DFT results

Q: What does r²SCAN ΔSCF give for a Hf vacancy defect next to a F dopant on an O site (VHf–FO) in hafnon (HfSiO4) (charge -1, atom: Hf with 7 O at 1.97 to 2.28 Å and 1 F at 2.43 Å, 2.4 Å from the defect) (remark: such values missed their lab check, which had only other elements; the frozen core may make Hf's shifts 10 to 20% too large)?
A: The core-level Hf 4f binding-energy shift (relative to the perfect crystal) is -0.32 eV, the initial-state part of the Hf 4f shift (relative to the perfect crystal) is -0.39 eV and the final-state (screening) part of the Hf 4f shift (relative to the perfect crystal) is 0.07 eV.

Q: What does r²SCAN ΔSCF on HSE06 geometries give for a Hf atom (bonded to 6 O at 1.97 to 2.70 Å and 1 N at 2.05 Å; bonded to the added N; 1.3 Å into the orthorhombic Hf0.5Zr0.5O2 from the interface) at an O vacancy with added N (charge -1; 0.3 Å into the orthorhombic Hf0.5Zr0.5O2 from the interface) in a stack of orthorhombic Hf0.5Zr0.5O2(100)/amorphous SiO2 stack (remark: atoms' shifts narrowly missed their lab check; one small model of the interface; the alloy is an ordered stand-in; the frozen core made Hf's shifts 21% too large in test molecules)?
A: The core-level Hf 4f binding-energy shift (relative to the mean line inside the orthorhombic Hf0.5Zr0.5O2 without the defect) is -0.86 eV.

Q: What does HSE06 ΔSCF on r²SCAN geometries give for an interstitial Li atom next to a La dopant on a Hf site (Li(i)–La(Hf)) in monoclinic HfO2 (charge 0, atom: Hf with 7 O at 2.00 to 2.40 Å and 1 Li at 2.50 Å, 2.5 Å from the defect) (remark: such values missed their lab check, which had only other elements; the frozen core may make Hf's shifts 10 to 20% too large)?
A: The core-level Hf 4f binding-energy shift (relative to the perfect crystal) is -0.10 eV.